According to HSE06, the (110) surface of BaSr3Cu2 (space group C2/m) (4.2 Å film) (remark: doubtful: it includes the strain energy of another functional's geometry) has a surface energy γ of 0.46 J m-2.
According to r²SCAN, AgSbTe2(010) (space group C2/m) (4.3 Å thick film) has a surface energy γ of 0.21 J m-2.
At the HISS level, the (110) surface of CrTaC2 (space group P4/mmm) (8.6 Å film) (remark: doubtful: it includes the strain energy of another functional's geometry) shows a surface energy γ of 2.23 J m-2.
At the optPBE-vdW level, the (100) surface of TiNbMo5 (space group Fmm2) (7.9 Å film) (remark: doubtful: it includes the strain energy of another functional's geometry) shows a surface energy γ of 2.97 J m-2.
At the LDA level, the (11-20) surface of Ge3Si2C (space group P3m1) (9.2 Å film) (remark: doubtful: it includes the strain energy of another functional's geometry) shows a surface energy γ of 0.63 J m-2.
At the LDA level, IrB(100) (space group Cmcm) (10.1 Å thick film) (remark: doubtful: it includes the strain energy of another functional's geometry) shows a surface energy γ of 2.79 J m-2.
According to PET-OMAD-S (machine-learned potential), γ-BeCu(110) (3.8 Å thick film) has a surface energy γ of 1.87 J m-2.
At the WC level, SiN2(001) (space group Pa-3) (6.7 Å thick film) shows a surface energy γ of 2.51 J m-2.
According to LDA, CuTiGe(001) (space group I4/mmm) (13.0 Å thick film) has a surface energy γ of 1.87 J m-2.
At the r2SCAN+D3(BJ)-ATM level, CsCdTlCl6(11-20) (space group P312) (6.8 Å thick film) shows a surface energy γ of 0.18 J m-2.
At the PET-MAD-S 1.6 (machine-learned potential) level, Ti2Nb5Mo(100) (space group I4/mmm) (4.6 Å thick film) shows a surface energy γ of 2.24 J m-2.
According to r²SCAN, the (110) surface of Zr5MoRh4 (space group P4/mmm) (9.3 Å film) has a surface energy γ of 1.74 J m-2.